DFT-r2SCAN run on monoclinic Li3Mg2O6Sb (space group C2/m, No. 12) finished: V_zz(Mg) = 0.54 ×10²¹ V/m², Mg quadrupolar asymmetry parameter η_Q = 0.26, magnitude of the Mg quadrupole coupling constant = 2.61 MHz, position of the highest-frequency peak in the magnesium NQR spectrum = 0.772 MHz, V_zz(Sb) = 2.64 ×10²¹ V/m², Sb quadrupolar asymmetry parameter η_Q = 0.56
r²SCAN+rVV10 run on CsMnUTe3 (space group Cmcm) finished: magnetic polarization J = 0.11 T, electron spin polarisation at ε_F = -100 %